Computed values

Ni(CH2CHCH)Cp adsorbed on Ni-terminated δ-Ni2Si(100) (axes b < a < c); optB88-vdW//rev-vdW-DF2 (remark: the same calculation in rev-vdW-DF2 missed its lab check); ΔE_f (vs. Ni(s), CH4(g), H2(g)): 7.18 eV
gas-phase reaction cyclo[CH2CHCHCH2CHCHCHCH] → cyclo[CH2CHCHCHCHCHCHCH] + H; a collision-limit estimate on CCSD(T)//PBE0-D3(BJ) with Lindemann falloff (remark: not checked against measurements); upper-limit log10 k (k in s⁻¹) at 300 °C with 100 Pa of N2 as bath gas: -11.9